## Zn2B2O5 (Cm, No. 8), wavelength: 532
at 532 nm, r2SCAN carried to HSE06's gap by Miller's rule results
phase-matched effective d at 532 nm in the best direction: 0.87 pm/V
phase-matched d²/n³ at 532 nm: 0.15 pm²/V²
powder's d at 532 nm: 1.34 pm/V
largest d for like polarisations at 532 nm: 3.06 pm/V

## LiHg(BF4)F2 (P1, No. 1), wavelength: 532
at 532 nm, r2SCAN carried to HSE06's gap by Miller's rule results
phase-matched effective d at 532 nm in the best direction: 0.52 pm/V
phase-matched d²/n³ at 532 nm: 0.096 pm²/V²
powder's d at 532 nm: 0.42 pm/V
largest d for like polarisations at 532 nm: 0.77 pm/V